Compound	Space group	Theory	Net magnetic moment [μB per atom]
NaCuTa2N4	P-3m1	r2SCANh	0.00
V4Au2C3	P-3m1	r²SCAN	0.00
calcium ferrite-type MgAl2O4	Pnma	HSE	0.00
LiTiSiN3	Cc	r²SCAN	0.00